Computed values

crystal & symmetry & case & functional & remark & result \\
\hline
B1 titanium monocarbide & - & oxygen interstitial (O$_\text{i}$), ground-state configuration along the migration path & GGA-PBEsol & not checked against measurements & defect relaxation volume 7.3 Å3 \\
InGaZnO$_4$ with an amorphous structure & - & O atom (bonded to 3 In and 1 Ga; 3.26 Å from the defect) at interstitial H (charge +1; as a hydroxyl; nearest metals Zn at 2.5 Å, Zn at 2.5 Å, In at 2.6 Å, In at 2.8 Å and In at 3.1 Å) & HSE06 on r²SCAN geometries & such values missed their lab check; a learned potential made the glass; includes a lasting rearrangement of the glass & ¹⁷O QCC (C_Q) 3.07 MHz \\
aqueous species Fe(OH)$_4$²⁻ & - & tetrahedral, quintet & ωB97M-V/SMD//B3LYP-D4 with no outer waters & - & Fe–OH Wiberg bond index 0.29 \\
Cu at an Ti site in a-TiSi & - & mean of the per-site values & r²SCAN & not checked against measurements; a learned potential made the glass; other atoms move most in some hops; some hops differ from the host atom's; sites were chosen for an easy hop of the host's atom & relative activation energy for vacancy hopping vs Ti (barrier difference less binding) -0.66 eV \\
an adlayer of Cp on Ir(211) & - & 1.82 nm² cell & rev-vdW-DF2 & not checked against measurements & average formation energy per adsorbate at a coverage of 3.8 nm⁻², relative to gas-phase CH$_4$ and H$_2$ 4.36 eV \\
the gas-phase reaction Hdmap → CH3N(CH3)CH2CHCH2 + H2O & - & Hdmap: 1-dimethylamino-2-propanol & r²SCAN+rVV10//PBE0-D3(BJ) & the same calculation in ωB97M-V missed its lab check on main-group barriers & activation enthalpy of an individual reaction step at 298 K 255.6 kJ mol⁻¹ \\
CF$_3$ on amorphous SiO$_2$ with 4.1 OH/nm² & - & 0.69 intact molecules per nm² & r²SCAN+rVV10 & one small patch, and a learned potential made the glass; the surface is metastable, as it has a lower form; at best metastable, as a reacted form is lower in r2SCAN+rVV10 & min. nonbonded d(C···O), C in adsorbate, O in surface 3.04 angstrom; maximum adsorption-induced C–F bond length change 0.003 angstrom \\
an isolated pair of neutral Nb and Ba atoms & - & lowest electronic state found, relative to the separate atoms & scalar-relativistic Hartree-Fock & not checked against measurements & energy relative to the separated atoms at R = 1.4 Å 60.75 eV; energy relative to the separated atoms at R = 1.5 Å 41.47 eV; energy relative to the separated atoms at R = 1.6 Å 28.44 eV; energy relative to the separated atoms at R = 1.8 Å 13.37 eV; energy relative to the separated atoms at R = 2 Å 6.323 eV; energy relative to the separated atoms at R = 2.2 Å 2.945 eV \\
gaseous HfCl3(NSi2H6)⁻ & - & doublet, anion of: trichloro(disilylamido)hafnium & ωB97X-D3(BJ) & - & maximum Cl-Hf-N angle 141 ° \\
a free-standing (101) film of 6 cation layers cut from tetragonal (P42/nmc) HfO2 & - & indexed on a 3.6 × 3.6 × 5.2 Å cell, bare, doped with 2 Sm for Hf and 1 O vacancy per 45 Å² cell, dopants in the second cation layer & r²SCAN+rVV10 & not checked against measurements; the doped film is only metastable; the k-mesh can miss a band edge; 4f levels left out & dopant-side surface ionization potential 5.85 eV; ionization energy I of the face farther from the dopants 7.15 eV; χ (dopant-side surface) 1.93 eV; far-side electron affinity 3.24 eV; calculated band gap (counting any surface states) 3.92 eV \\
monoclinic gallium(III) oxide & - & carbon substituting for oxygen (C$_\text{O}$), charge +1, spin 1/2, on the O site with 3 Ga at a mean 1.87 Å, about Cs symmetry, nucleus: Ga with 5 O at 1.90 to 2.07 Å, 2.99 Å from the atom with the most spin & DD-PBE0 on HSE06 geometries & this charge is never the stable one & ⁶⁹Ga nuclear quadrupole coupling eQV_zz/h 24.5 MHz; spin-up minus spin-down electron count in the atom's Voronoi cell 0.004 electrons \\
clean GaN(10$\bar{1}$0) surface & - & reaction Be (adatom) + Ga (top layer) → Be (top layer) + Ga (adatom) (an adatom's exchange into the top layer), lateral cell area of 1.32 nm² & ωB97M-V//r²SCAN+rVV10 & not checked against measurements & E$_{rxn}$ -2.09 eV \\
bare Si(001) slab with the (2×1) reconstruction & - & band of the Si-H stretch of SiH bonded to three Si (one mode per cell) at the reacting site after the step Si2H6(g) → Si2H5* + H* (at neighbouring atoms of two dimers in one row (bare Si and bare Ge)), A$_{cell}$ = 2.4 nm² & r²SCAN+rVV10 & the product may have lower forms & harmonic frequency ω 2147 cm-1; Morse-corrected vibrational frequency 2066 cm-1; harmonic wavenumber ν̃ of the deuterated analogue (D instead of H) 1544 cm-1 \\
vacuum-separated ZrO$_2$ (001) slab containing 6 cation layers and constructed from the monoclinic structure (space group P21/c) & - & HCl uptake: 1 per 27 Å² per face & HSE06 on r²SCAN+rVV10 geometries & not checked against measurements & surface energy (mean of both faces, relative to the crystal and free HCl at 0 K) 0.40 J/m2; energy above the monoclinic bulk (space group P21/c), with HCl referenced to the free molecule at 0 K 111.2 meV per cation; reaction energy per HCl taken up by the bare film (negative if exothermic) -1.806 eV \\
O_i in a-Ga-Zn-O (Ga:Zn = 1:2) & - & site relaxing to an O–O peroxide dimer in the 0 charge state, with neighbors Ga at 1.95 Å and Zn at 2.07 and 2.25 Å on one end, Zn at 2.07 and 2.09 Å on the other & r²SCAN & a learned potential made the glass; not checked against measurements, and a related check on crystals missed; a single hole may be bound too weakly; one site in one model & correlation energy U 0.18 eV \\
lutetium dodecaboride & Fm$\bar{3}$m, No. 225 & r²SCAN geometry & HSE06 + Boltzmann transport with a constant mean free path & the same calculation in r2SCAN missed its lab check & 295 K ordinary Hall coeff. (low field, − for electrons, + for holes) -4.66 ×10⁻¹⁰ m³/C \\
polar orthorhombic ZrO$_2$ (space group 29) with cation-site Be at 9.38% and compensating O vacancies on 4.69% of the O sublattice & - & no applied stress, random alloy modelled by one Zr$_{29}$Be$_3$O$_{61}$ SQS, single-domain, axis convention: 1 the longest axis, 3 parallel to P on the fluorite-referenced branch & LDA & not checked against measurements; the polar phase is strongly distorted; a more distorted form of the stress-free polar phase is lower & C11 334 GPa; C22 349 GPa; C33 347 GPa; C23 121 GPa; C13 123 GPa; C12 140 GPa \\
InF3(01-12) & - & reaction In* + 3 F* + 3 SiBr4(g) → In vacancy + InBr3(g) + 3 SiFBr3(g) at a top In atom (originally bonded to 6 F), 1.17 nm² cell & r²SCAN+rVV10 & this method missed its lab check on which materials etch & ΔE$_{overall}$ per atom removed 0.93 eV \\
pair of neutral Pb and Bi atoms in vacuum & - & lowest electronic state found, head-on collision, vs. center-of-mass energy & scalar-relativistic PBE0 & not checked against measurements; lacks spin-orbit coupling, which matters here & minimum interatomic separation R$_{min}$ in a collision at 1 eV 2.164 angstrom; minimum interatomic separation R$_{min}$ in a collision at 3 eV 2.061 angstrom; minimum interatomic separation R$_{min}$ in a collision at 10 eV 1.865 angstrom; minimum interatomic separation R$_{min}$ in a collision at 30 eV 1.629 angstrom; minimum interatomic separation R$_{min}$ in a collision at 100 eV 1.346 angstrom \\
gas-phase reaction Ca(OiPr)2 → Ca(OH)(OiPr) + propene & - & - & PBE0-D3(BJ) & not checked against measurements & molar enthalpy of reaction, Δ_rH_m, at 298 K 71.0 kJ mol⁻¹; ΔrS(298 K, 1 bar) 169 J/(mol K) \\
nitrogen-doped polar orthorhombic Hf$_{0.5}$Zr$_{0.5}$O$_2$ (space group Pca2_1), N on 3.12% of anion sites, compensating V_O on 1.56% of O sites & - & (001) film, +2% biaxial strain, Hf$_{16}$Zr$_{16}$O$_{61}$N$_2$ SQS cell, single domain, axis 1 = long axis, axis 3 ∥ P (fluorite reference) & LDA & not checked against measurements & clamped-film piezoelectric coefficient d$_{33}$,f along the film normal -4.92 pm/V \\
an adlayer of TiCp on Al-terminated γ-TiAl(110) & - & 1.37 nm² cell & RPBE//rev-vdW-DF2 & not checked against measurements; the program warned about an electronic state & integral formation energy per adsorbate at 1.5 nm⁻², Ti(s)/CH$_4$(g)/H$_2$(g) references 4.90 eV \\
gas-phase protolysis MoCp(CO)2(NO) + HCOOH → Mo(HCOO)(CO)2(NO) + CpH & - & - & ωB97X-D3(BJ) & - & S(TS) − S(separated reactants) at 298 K and 1 bar on the singlet spin surface -173.2 J/(mol K); ZPE(TS) − ΣZPE(isolated reactants) for the singlet path -12.2 kJ mol⁻¹ \\
bilayer H-MoTe$_2$ at 0° twist with the stacking sequence AbA BcB & - & with +4% biaxial strain applied, stacking notation starts at the bottom, capitals mark anions & HSE06-D3(BJ) on r²SCAN+rVV10 geometries & not checked against measurements & out-of-plane potential difference (top minus bottom, in vacuum) -70.3 mV \\